Computed values

Task: estimate the GGA-PBEsol result for Mn3Pb (P4mm).
Answer: density of electronic states g(E) within roughly 0.4 eV on either side of the Fermi level 0.925 states/eV per atom, modulus of rigidity (Hill average) 57.09 GPa, Hill Young's modulus E_H 145.4 GPa, stiffness matrix element C11 154.3 GPa, stiffness matrix element C12 93.07 GPa and stiffness matrix element C13 81.21 GPa